First-principles data

optPBE-vdW gives a neutral sulfur monovacancy (V$_{\mathrm{S}}$) (site 6 of 9) in a sheet of ordered W$_{0.4}$Mo$_{0.6}$S$_{1.8}$Se$_{0.2}$ (30-atom cell, from the pure elements) (remark: doubtful: it includes the strain energy of another functional's geometry) a formation energy of 2.8 eV.
PET-OMAD-S (machine-learned potential) gives a neutral Ag vacancy (5-fold site) in Ba2AuAg3Sn4 [P-4m2] (30-atom cell, from the pure elements) a formation energy of 0.7 eV.
SevenNet-0 (machine-learned potential) predicts that a neutral copper monovacancy (V$_{\mathrm{Cu}}$) (site 1 of 3) in Al$_5$CoCu$_3$Ni [P4mm] (40-atom cell, from the pure elements) (remark: doubtful: it relaxed to a cell whose proportions differ from the given one's by over 8%) has a formation energy of 0.4 eV.
BEEF-vdW gives a neutral aluminum monovacancy (V$_{\mathrm{Al}}$) (site 2 of 2) in Al$_3$Ni$_2$U [Cmmm] (36-atom cell, from the pure elements) (remark: doubtful: it includes the strain energy of another functional's geometry) a formation energy of 2.3 eV.
LAK predicts that a neutral tellurium monovacancy (V$_{\mathrm{Te}}$) (site 5 of 8) in BiSb$_3$Sn$_2$Te$_8$ [Cm] (42-atom cell, from the pure elements) (remark: doubtful: it includes the strain energy of another functional's geometry) has a formation energy of 1.1 eV.
BLYP gives neutral antisite lanthanum on the indium sublattice (La$_{\mathrm{In}}$) (site 1 of 2) in CaIn$_2$LaNi$_4$ [Pmm2] (32-atom cell, from the pure elements) (remark: doubtful: it includes the strain energy of another functional's geometry) a formation energy of 1.2 eV.
SevenNet-l3i5 (machine-learned potential) predicts that the neutral Cu vacancy in MgCuO2 [Cmme, No. 67] (pure-element reservoirs, 32-atom supercell) has a formation energy of 0.7 eV.
PET-MAD-S 1.6 (machine-learned potential) gives a neutral Sn vacancy (site 6 of 6) in Sn6Ge5Si [P3m1] (36-atom cell, from the pure elements) a formation energy of 1.1 eV.